First-principles data

H/Ge(111) at a coverage of one H on every top-layer Ge atom, etch step (*Ge)2Ge(OH)2 + H2O(g) + NH3(g) → (*Ge)Ge(OH)3 + *GeH + NH3(g) (H2O breaking the Ge-Ge back bond, with NH3 as the proton's relay; once the site has reacted with 1 H2O), 1.25 nm² surface cell; r2SCAN+rVV10; length of the new germanium–oxygen bond in the reaction product 1.79 Å; length of the new germanium–hydrogen bond in the reaction product 1.53 Å